Simulation summary

* a single W adatom on Cu(111) with Au in a quarter of its top layer: transition-state theory on RPBE with r2SCAN+rVV10's prefactor (remark: not checked against measurements; the added element's arrangement is assumed) hopping rate per path in the easiest direction at 25 °C 8e+08 s⁻¹, hopping rate per path in the easiest direction at 100 °C 3.6e+09 s⁻¹, hopping rate per path in the easiest direction at 250 °C 2.1e+10 s⁻¹, hopping rate per path in the easiest direction at 400 °C 5.3e+10 s⁻¹
* single Mo adatom on Pb-substituted Al(111) (Pb in 1/4 of the top layer): transition-state theory on r2SCAN+rVV10 (remark: not checked against measurements; the adatom is metastable, as it's lower once it enters or rearranges the surface; functionals disagree on its spin; the added element's arrangement is assumed; the prefactor is assumed, and may be tenfold off) hopping rate per path in the easiest direction at 25 °C 0.038 s⁻¹, hopping rate per path in the easiest direction at 100 °C 34 s⁻¹, hopping rate per path in the easiest direction at 250 °C 86000 s⁻¹, hopping rate per path in the easiest direction at 400 °C 7.1e+06 s⁻¹
* Pt monomer on a pseudomorphic Cu monolayer supported on Pt(111): transition-state theory on PBEsol (remark: not checked against measurements; the added element's arrangement is assumed; the prefactor is assumed, and may be tenfold off) hopping rate per path in the easiest direction at 25 °C 4.6e+10 s⁻¹, hopping rate per path in the easiest direction at 100 °C 1.5e+11 s⁻¹
* a single Nb adatom on Pd(111): transition-state theory on RPBE with PBEsol's prefactor (remark: the same calculation in r2SCAN+rVV10 missed its lab check on barriers; the program warned about an electronic state; the slab's magnetism may be an artefact; only a scale, as the barrier is under 3 kT) hopping rate per path in the easiest direction at 25 °C 2.9e+11 s⁻¹, hopping rate per path in the easiest direction at 100 °C 4.8e+11 s⁻¹, hopping rate per path in the easiest direction at 250 °C 8.8e+11 s⁻¹, hopping rate per path in the easiest direction at 400 °C 1.2e+12 s⁻¹
* single copper atom on the (110) face of silver: transition-state theory on r2SCAN+rVV10 (remark: this method missed its lab check on barriers) hopping rate per path in the easiest direction at 25 °C 5.4e+07 s⁻¹, hopping rate per path in the easiest direction at 100 °C 4.6e+08 s⁻¹, hopping rate per path in the easiest direction at 250 °C 5.2e+09 s⁻¹, hopping rate per path in the easiest direction at 400 °C 2e+10 s⁻¹